Within r2SCAN+rVV10, C8H36N4O16P4 [P-1] is found to have a hole mass (along b) of 2.7 m_e, a hole mass (at 11° from the normal to the bc plane) of 15 m_e and a hole mass (at 18° from the normal to the ab plane) of 33 m_e.
Within HSE06, Na$_{2}$TiCl$_{6}$ [No. 148] is found to have a calculated least direct gap of 3.47 eV and a calculated band gap with spin-orbit coupling of 3.45 eV.
Cu6Zn3Si [P21/m] was studied in r2SCAN, where its states at the Fermi level per eV per atom of its element (Cu 3d) equals 0.081, its states at the Fermi level per eV per atom of its element (Zn 3d) equals 0.008 and its states at the Fermi level per eV per atom of its element (Si 3p) equals 0.32.
Ag$_{3}$AmF$_{8}$ [No. 12] was studied in r2SCAN, where its mean Bader basin volume (Ag) equals 17.5 Å³, its mean Bader basin volume (Am) equals 15.4 Å³ and its mean Bader basin volume (F) equals 13.4 Å³.
KCaRuCl6 [P-31c] was studied in r2SCAN+rVV10 shifted to the HSE06 gap, where its refractive index at long wavelengths equals 1.77, its electronic permittivity equals 3.12, its refractive index at 589 nm equals 1.83, its birefringence at long wavelengths equals 0.028, its birefringence at 589 nm equals 0.037 and its onset of direct absorption at 1 per μm equals 2.25 eV.
LaIr$_{2}$Al$_{10}$ [No. 63] was studied in r2SCAN, where its states at Fermi level with spin-orbit coupling equals 0.32 per eV per atom and its cohesive energy with spin-orbit coupling equals 4.65 eV/atom.
Zr$_{6}$ZnN [No. 2] was studied in r2SCAN, where its interband ε2 (3 eV) equals 14 and its interband ε2 (5 eV) equals 7.7.
Ti$_{3}$BiN [No. 63] was studied in r2SCAN, where its shear modulus equals 55.4 GPa, its Young's modulus equals 144 GPa, its Poisson ratio equals 0.30, its density equals 7.60 g/cm³, its hydrostatic bulk modulus equals 114 GPa and its universal anisotropy index equals 0.62.
Tl2Ti2O7 [C2/m] was studied in r2SCAN, where its calculated band gap equals 2.19 eV.
C18H13Br3N2O [P-1] was studied in r2SCAN+rVV10, where its electrons per atom (filled shells, N 2p) equals 3.4, its band centre from the valence band top (filled shells, N 2p) equals -4.75 eV, its electrons per atom (filled shells, Br 4p) equals 5.1 and its band centre from the valence band top (filled shells, Br 4p) equals -2.21 eV.
Na$_{4}$WO$_{5}$ [No. 2] was studied in r2SCAN, where its elastic constant (C11) equals 164 GPa, its elastic constant (C12) equals 25.1 GPa, its elastic constant (C13) equals 34.1 GPa, its elastic constant (C22) equals 140 GPa, its elastic constant (C23) equals 30.6 GPa and its elastic constant (C33) equals 149 GPa.
Within r2SCAN, Sr2Ag2Ge [C2/c] is found to have a bulk modulus of 46 GPa.
CaRu$_{2}$PN [No. 63] was studied in r2SCAN, where its quadrupole coupling size (N) equals 0.717 MHz and its highest NQR line (N) equals 0.708 MHz.
Within r2SCAN, Li$_{13}$P$_{4}$N$_{10}$Br$_{3}$ [No. 225] is found to have a mean electron effective mass of 0.76 electron masses.
Na$_{2}$TlBiCl$_{6}$ [No. 146] was studied in HSE06, where its calculated least direct gap equals 4.69 eV, its calculated band gap with spin-orbit coupling equals 3.35 eV and its calculated least direct gap with spin-orbit coupling equals 3.37 eV.
Within r2SCAN, Ba2Hf3O8 [C2/m] is found to have an electron mass (along b) of 0.47 m_e, an electron mass (at 11° from a) of 1.1 m_e and an electron mass (at 11° from the normal to the ab plane) of 2.4 m_e.